First-principles data

r²SCAN+rVV10 predicts that Pu<sub>2</sub>AcCs<sub>3</sub>Se<sub>6</sub> (C2/m) has an unsigned on-site spin magnetic moment (Pu, w/ SOC) of 4.67 Bohr magnetons.
r²SCAN shifted to the HSE06 gap gives VHgTeO<sub>6</sub> (C2/c) a direct absorption edge (α = 1 μm⁻¹) of 2.99 eV, a calculated blueshift of the absorption onset from the bandgap of 0.09 eV, a direct absorption edge (α = 10 μm⁻¹) of 3.53 eV, a linear absorption coefficient (direct transitions, 589 nm) of 0.00 per μm and a photovoltaic efficiency limit of a 0.5 μm film from direct optical transitions of 4.1 %.
r²SCAN predicts that SnAl<sub>2</sub>Y (P4/mmm) has an elastic constant C<sub>11</sub> of 105 GPa, an elastic constant C<sub>12</sub> of 62.0 GPa, an elastic constant C<sub>13</sub> of 51.4 GPa, an elastic constant C<sub>33</sub> of 93.2 GPa, an elastic constant C<sub>44</sub> of 32.5 GPa and an elastic constant C<sub>66</sub> of 29.9 GPa.
r²SCAN shifted to the HSE06 gap predicts that RhLi<sub>3</sub>H<sub>6</sub> (Pnma) has a refractive index in the long-wavelength limit of 2.02, an electronic contribution to the dielectric constant of 4.06, an index of refraction at 589 nm of 2.08, a Δn(λ → ∞) of 0.073, a birefringence value (Δn) at λ = 589 nm of 0.093 and an Abbe's number of 21.